Computed values

When CsNaI2O6 (Pm) is calculated with DFT (r2SCAN), the V/N is 19.4 A^3/atom. We ran DFT (PBEsol) on CaMgZnSi2 (I-4m2) (on the lattice of CaAgZnSi2) and found that its elastic stiffness coefficient c33 is 156.7 GPa, its elastic stiffness coefficient c44 is 42.83 GPa, its polycrystalline Poisson's ratio ν (Hill average) is 0.292, its speed of sound (longitudinal, polycrystalline) is 6.322 km s⁻¹, its polycrystalline shear wave velocity is 3.425 km s⁻¹ and its Debye temperature from elastic constants is 434.7 K. When BeHgGeSe4 (No. 82) is calculated with DFT (PBEsol), the direction-averaged hole mass mh (harmonic mean) is 0.202 m0, the Hill-averaged shear modulus GH is 22.77 GPa, the VRH Young's modulus is 58.08 GPa, the elastic stiffness coefficient c11 is 61.72 GPa and the elastic stiffness coefficient c12 is 28.56 GPa. When MnB4 (No. 71) is calculated with N12, the N(E) within ~0.2 eV of EF is 0.163 states/eV per atom, the degree of spin polarisation around EF is -21.46 % and the max. atomic spin moment ms is 0.542 μB. We ran PBEsol+D3(BJ) on AgSb2F12 (No. 2) and found that its N(E) within ~0.4 eV of EF is 0.252 states/eV per atom. We ran DFT-LDA on C6H3F3 (No. 15) (6 GPa) and found that its theoretical Eg^dir is 4.154 eV. When InGaBi2 (No. 115) is calculated with SevenNet-l3i5 (machine-learned potential), the elastic stiffness coefficient c44 is 10.62 GPa, the polycrystalline Poisson's ratio ν (Hill average) is 0.381, the speed of sound (longitudinal, polycrystalline) is 2.730 km s⁻¹, the polycrystalline shear wave velocity is 1.195 km s⁻¹ and the Debye temperature from elastic constants is 121.1 K. We ran EAM (force field) on Ni5Cu2 (No. 71) and found that its min. optical phonon freq. at Γ (imag. as negative) is 81.69 cm-1.